First-principles data

B3LYP-D4/C-PCM predicts that the third transition state in the aqueous oxidation of the Si-H bond of Si(OH)3-H by peracetic acid (3 further explicit waters, etchant at 1 mol/L, multistep oxidation; at this point: H-O forms, Si-H breaks, O-O breaks and 2 H transfers) has a Si–H_LG distance (LG: leaving group) of 1.582 angstrom and a magnitude of the imaginary frequency ν‡ of 632 cm⁻¹.